Computed values

[r2SCAN ΔSCF on r2SCAN+rVV10 geometries] Mo(110), with half a layer of O in threefold hollows (2×1), C atom (bonded to H, N and 2 C; one of 2 alike) of intact adsorbed SiH3(NiPr2), coverage 0.89 per nm² (remark: its lab check passed, but had no case like this; at best metastable, as a reacted form is lower; the hole is probably overscreened in this small cell): core-level C 1s binding energy (from the Fermi level, calibrated to one measured line) = 286.03 eV
[r2SCAN+rVV10] Si-substituted Pbca HfO2 (antipolar orthorhombic), Si/(all cations) = 6.25%, lattice-matched to the polar phase's (001) plane under +1% biaxial strain, own minimum-energy orientation, cation disorder from a single Hf30Si2O64 SQS: volume per cation site = 33.04 Å³, mean in-plane stress (positive if tensile) = 4.8 GPa
[ωB97M-V//ωB97X-D3(BJ)] the gas-phase dissociative electron attachment e⁻ + Si(CF3)Cl2 → Si(CF3)Cl⁻ + Cl (remark: not checked against measurements): thermochemical threshold energy at 0 K = 1.46 eV
[r2SCAN+rVV10] HCl adsorbed on TiN(111), with a full layer of NH in the places of the next N, coverage 1.08 per nm², intact (remark: an idealized termination; at best metastable, as a reacted form is lower in r2SCAN+rVV10): deformation energy of the surface = 0.06 eV, deformation energy of the adsorbate = 0.02 eV, interaction energy of the deformed adsorbate and surface = -0.45 eV, nonlocal dispersion term of the adsorption energy = -0.13 eV, zero-point energy change on adsorption = 0.04 eV, highest harmonic wavenumber of the adsorbate = 2572 cm-1
[r²SCAN] Ga-doped polar orthorhombic Hf0.5Zr0.5O2 (Pca2₁) with Ga on 6.25% of cation sites and charge-compensating vacancies on 1.56% of O sites, (111)-oriented film at -1% biaxial strain, single Hf15Zr15Ga2O63 special quasirandom structure (remark: not checked against measurements): mean static permittivity (at fixed strain) = 26.5, static permittivity normal to the film (at fixed strain) = 28.5, mean optical permittivity = 4.81, static permittivity along the long axis a (at fixed strain) = 20.2, static permittivity along b (at fixed strain) = 26.2, static permittivity along the polar axis c (at fixed strain) = 33.0
[HSE06 at r2SCAN's lattice] ZB InP, V_In-H_i, charge -2, C3v symmetry, local vibrational mode: the highest of 3, mainly a stretch of P-H: harmonic wavenumber (64-site cell, one k-point) = 2385 cm-1
[rev-vdW-DF2//r2SCAN+rVV10] OH-terminated amorphous SiO2 (4.1 OH nm⁻²), full inhibitor layer of (tert-butyl)(dimethylamino)dimethylsilane (bound by SiMe2(tBu)(NMe2) + H* → SiC6H15* + C2H7N), surface cell area 1.45 nm², 2.1 molecules nm⁻² (remark: r2SCAN+rVV10 missed its lab check on layers' densities and losses; one patch of a glass that a learned potential made; the slab has a lower form): mean reaction energy per molecule = -0.89 eV, reaction energy of putting back the most weakly held molecule = -0.61 eV
[ωB97X-D3(BJ)] gaseous Zr(OH)4⁺, doublet, cation of: tetrahydroxozirconium: zero-point energy = 1.395 eV
[ωB97M-V//ωB97X-D3(BJ)] gas-phase dissociative ionization e⁻ + SH(OiPr) → S(OiPr) + H⁺ + 2 e⁻ (remark: not checked against measurements): thermochemical threshold energy at 0 K = 16.67 eV
[DD-RSH-CAM] orthorhombic SrBi2Ta2O9 (Cmc2_1), point defect Ga_Bi: distance from the Ga atom to its nearest neighbour, O (charge 0) = 1.84 Å, displacement of the Ga atom from the lattice site (charge 0) = 1.65 Å, distance from the Ga atom to its nearest neighbour, O (charge -2) = 2.21 Å, displacement of the Ga atom from the lattice site (charge -2) = 0.14 Å
[ωB97M-V/C-PCM//B3LYP-D4] the aqueous oxidation of the Ge-Ge bond of GeH2(GeH3)-GeH3 (a cluster model of germanium) by peracetic acid, 3 further explicit waters, etchant at 1 mol/L, one-step oxidation (remark: this method missed its lab check): Gibbs energy of the reactant complex relative to the separated reactants (25 °C) = 40.5 kJ/mol, Gibbs energy of the product complex relative to the separated reactants (25 °C) = -311.4 kJ/mol
[LAK] NbRuB (Pmma), crystal structure from r²SCAN, cell edges b, c, a in order of increasing length: product ρλ of resistivity and mean free path (constant mean free path, along a) = 23.3 ×10⁻¹⁶ Ω m², product ρλ of resistivity and mean free path (constant mean free path, along b) = 7.92 ×10⁻¹⁶ Ω m², product ρλ of resistivity and mean free path (constant mean free path, along c) = 34.8 ×10⁻¹⁶ Ω m², product ρλ of resistivity and mean free path (constant mean free path, from the conductivity's mean over directions) = 15.2 ×10⁻¹⁶ Ω m²
[LAK on r2SCAN geometries] amorphous In-Ga-Zn oxide (In:Ga:Zn = 1:3:2), Zn atom (bonded to 4 O; 3.26 Å from the defect) at an O vacancy holding two H (charge 0; as two H on metals; the missing O was bonded to 2 In and 1 Ga; nearest metals In at 1.8 Å, Ga at 1.8 Å, In at 2.3 Å, Ga at 3.1 Å and Ga at 3.2 Å) (remark: such values missed their lab check; a learned potential made the glass): quadrupole coupling C_Q of ⁶⁷Zn = 24.4 MHz
[HSE06 on r2SCAN+rVV10 geometries] V_O at the 180° (100) domain wall in orthorhombic Pca2_1 Hf0.5Zr0.5O2, with the tetragonal pattern reversed and the polar layers in register, cations ordered in planes that alternate along c, charge +2, defect at (0.25, 0.75, 0.25) of the non-polar parent's cell, 3-fold O site, one defect per 51 Å² of wall (remark: not checked against measurements; uncorrected for its images' field, which can attract the wall): size of its energy difference between the two domains = 0.012 eV
[r2SCAN+rVV10] unsupported 5-cation-layer (111) slab cleaved from ferroelectric o-ZrO2 (Pca21), polar c axis, OH⁻ groups added to the positive face and H⁺ ions to the negative face, 2 of each per 46 Å² surface cell (remark: not checked against measurements): mean cation Bader charge in cation layer 1 (counted from the polarization's positive face) = 2.65 e, mean cation Bader charge in cation layer 2 (counted from the polarization's positive face) = 2.68 e, mean cation Bader charge in cation layer 3 (counted from the polarization's positive face) = 2.68 e, mean cation Bader charge in cation layer 4 (counted from the polarization's positive face) = 2.68 e, mean cation Bader charge in cation layer 5 (counted from the polarization's positive face) = 2.65 e
[r2SCAN-D4//ωB97X-D3(BJ)] gas-phase dissociation Ge(OH)(hfac) → Ge(hfac) + OH, hfac: hexafluoroacetylacetonato (remark: not checked against measurements): bond dissociation energy at 0 K = 3.72 eV
[optB88-vdW//rev-vdW-DF2] atomic Al on the Al/Co-terminated CoAl(110) surface, slab cell with a surface area of 0.91 nm² (remark: not checked against measurements): mean formation energy per adsorbate (1.1 per nm², against Al(s)) = -0.60 eV, mean formation energy per adsorbate (4.4 per nm², against Al(s)) = -0.60 eV, mean formation energy per adsorbate (6.6 per nm², against Al(s)) = -0.61 eV, mean formation energy per adsorbate (8.8 per nm², against Al(s)) = -0.59 eV, mean formation energy per adsorbate (11.0 per nm², against Al(s)) = -0.56 eV, mean formation energy per adsorbate (13.2 per nm², against Al(s)) = -0.53 eV
[CCSD(T)//ωB97X-D3(BJ)] gas-phase dissociative attachment (e + Fe(CO)(NO) → CO + Fe(NO)⁻) (remark: not checked against measurements; some of this molecule's thresholds have a large triples correction): thermochemical threshold energy at 0 K = 0.10 eV
[ωB97M-V/SMD//B3LYP-D4] second transition state in the aqueous cleavage of the Si-Si bond of Si(GeH3)(SiH3)(OH)-SiH3 (a cluster model of SiGe) by HF, 3 further explicit waters, etchant at 1 mol/L, associative path; at this point: Si-Si breaks and 2 H transfers: Si-Si Wiberg bond order (bond to the leaving group) = 0.07, intrinsic atomic orbital charge on the central Si = 1.13 e, intrinsic atomic orbital charge on the leaving Si = -0.25 e
[rev-vdW-DF2//r2SCAN+rVV10] initially unpassivated nickel (111) surface with sulfur adsorbed to an areal density of 14.4 atoms/nm², reaction H2S(g) → S(surface) + H2(g), 0.62 nm² slab cell (remark: r2SCAN+rVV10 missed its lab check; a rebuilt layer, which a real surface needn't reach; its electronic state is in doubt): mean reaction energy (from zero up to this coverage) = -1.24 eV
[LAK + defect scattering theory] Rh (Fm-3m), point defect Sb_Rh: residual resistivity in the dilute limit = 3.45 μΩ cm per at.%
[ωB97M-V/SMD//B3LYP-D4] the second transition state in the aqueous cleavage of the Si-O bond of Si(CH3)2(OH)-OH (a cluster model of a low-k organosilicate) by F⁻, 3 further explicit waters, etchant at 1 mol/L, associative path; at this point: Si-O breaks: Si-O Wiberg bond order (bond to the leaving group) = 0.14, intrinsic atomic orbital charge on the central Si = 1.75 e, intrinsic atomic orbital charge on the leaving O = -0.92 e
[PBEsol] rutile TiO2 with 1 Al for Ti and 1 Ta for Ti in 8 formula units, lowest arrangement found, (110) film at 0% biaxial strain, space group Cm (remark: not checked against measurements; for one orientation of the dopants): calculated band gap = 1.99 eV
[RPBE//rev-vdW-DF2] SiClI on Si-terminated MnP-type RhSi(011), axes b < a < c (remark: the same calculation in rev-vdW-DF2 missed its lab check): formation energy (against HCl(g), SiH4(g), HI(g) and H2(g)) = -2.06 eV